formula; symmetry; method; result
cubic La2NiRh; Fm-3m; r²SCAN; "ε_2 at 3 eV excluding the intraband (Drude) term 15; ε_2 at 5 eV excluding the intraband (Drude) term 8.6"
tetragonal La2Ni3PtSi4; P-4m2; r²SCAN; "ε_2 at 0.5 eV excluding the intraband (Drude) term 50; ε_2 at 0.75 eV excluding the intraband (Drude) term 33; ε_2 at 1 eV excluding the intraband (Drude) term 25; ε_2 at 1.25 eV excluding the intraband (Drude) term 19; ε_2 at 1.5 eV excluding the intraband (Drude) term 17; ε_2 at 2 eV excluding the intraband (Drude) term 13"
tetragonal RhAu2Zn4; I4/mmm; r²SCAN; "ε_2 at 3 eV excluding the intraband (Drude) term 6.7; ε_2 at 5 eV excluding the intraband (Drude) term 5.4"
orthorhombic Y2Ag3Al5; Ibam; r²SCAN; "ε_2 at 0.5 eV excluding the intraband (Drude) term 70; ε_2 at 0.75 eV excluding the intraband (Drude) term 41; ε_2 at 1 eV excluding the intraband (Drude) term 28; ε_2 at 1.25 eV excluding the intraband (Drude) term 18; ε_2 at 1.5 eV excluding the intraband (Drude) term 14; ε_2 at 2 eV excluding the intraband (Drude) term 15"
monoclinic La2Ga2Ge; C2/m; r²SCAN; "ε_2 at 0.5 eV excluding the intraband (Drude) term 49; ε_2 at 0.75 eV excluding the intraband (Drude) term 33; ε_2 at 1 eV excluding the intraband (Drude) term 23; ε_2 at 1.25 eV excluding the intraband (Drude) term 21; ε_2 at 1.5 eV excluding the intraband (Drude) term 21; ε_2 at 2 eV excluding the intraband (Drude) term 17"
Pd2CuZn5; I4/mmm; r²SCAN; "ε_2 at 0.5 eV excluding the intraband (Drude) term 33; ε_2 at 0.75 eV excluding the intraband (Drude) term 23; ε_2 at 1 eV excluding the intraband (Drude) term 23; ε_2 at 1.25 eV excluding the intraband (Drude) term 20; ε_2 at 1.5 eV excluding the intraband (Drude) term 15; ε_2 at 2 eV excluding the intraband (Drude) term 8.2"
Y2Ni3Rh; R-3m; r²SCAN; "ε_2 at 0.5 eV excluding the intraband (Drude) term 54; ε_2 at 0.75 eV excluding the intraband (Drude) term 58; ε_2 at 1 eV excluding the intraband (Drude) term 58; ε_2 at 1.25 eV excluding the intraband (Drude) term 32; ε_2 at 1.5 eV excluding the intraband (Drude) term 27; ε_2 at 2 eV excluding the intraband (Drude) term 25"
orthorhombic HfZn2Al3; Cmmm; r²SCAN; "ε_2 at 3 eV excluding the intraband (Drude) term 29; ε_2 at 5 eV excluding the intraband (Drude) term 8.5"
orthorhombic ErMoC2; Pnma; r²SCAN; "ε_2 at 0.5 eV excluding the intraband (Drude) term 52; ε_2 at 0.75 eV excluding the intraband (Drude) term 33; ε_2 at 1 eV excluding the intraband (Drude) term 19; ε_2 at 1.25 eV excluding the intraband (Drude) term 14; ε_2 at 1.5 eV excluding the intraband (Drude) term 18; ε_2 at 2 eV excluding the intraband (Drude) term 20"
hexagonal FrGaGe; P-6m2; r²SCAN; "ε_2 at 3 eV excluding the intraband (Drude) term 11; ε_2 at 5 eV excluding the intraband (Drude) term 4.2"
YZr5; P-62m; r²SCAN; "ε_2 at 0.5 eV excluding the intraband (Drude) term 51; ε_2 at 0.75 eV excluding the intraband (Drude) term 64; ε_2 at 1 eV excluding the intraband (Drude) term 51; ε_2 at 1.25 eV excluding the intraband (Drude) term 35; ε_2 at 1.5 eV excluding the intraband (Drude) term 31; ε_2 at 2 eV excluding the intraband (Drude) term 31"
cubic NiMn5S8; F-43m; r²SCAN; "ε_2 at 0.5 eV excluding the intraband (Drude) term 33; ε_2 at 0.75 eV excluding the intraband (Drude) term 21; ε_2 at 1 eV excluding the intraband (Drude) term 15; ε_2 at 1.25 eV excluding the intraband (Drude) term 13; ε_2 at 1.5 eV excluding the intraband (Drude) term 7.3; ε_2 at 2 eV excluding the intraband (Drude) term 7.0"